- Ti2GaAl (Cmmm), +0.75% uniaxial strain along [010]: GGA-PBE computed bandgap energy 0.00 eV
- tetragonal AlInS4Zn (I-4), cell parameters taken from ZnGaAlS4: GGA-PBE computed bandgap energy 2.38 eV
- monoclinic O2Si (Cc): HSE06@PBE computed bandgap energy 7.42 eV [experiment: O2Si (amorphous, fused silica): band gap = 8.9 eV]
- GaSc6InN8 (C2/m): WC computed bandgap energy 0.59 eV
- wurtzite Si0.5Ge0.5: B3PW91 computed bandgap energy 1.42 eV [experiment: Si0.5Ge0.5 (alloy, amorphous): optical gap = 1.45 eV (film, hydrogenated a-Si,Ge:H, about 50 at.% Ge, glow discharge, Tauc plot)]
- Ni3AgCuIn (P-6m2), at 10 GPa: PW91 computed bandgap energy 0.00 eV
- cubic AsCl6Cs2Cu (Fm-3m), cell parameters taken from Cs2CuAsBr6: PBE+D3(BJ) computed bandgap energy 0.66 eV
- tetragonal CdO2Sn (P4mm): GGA-PBE computed bandgap energy 0.55 eV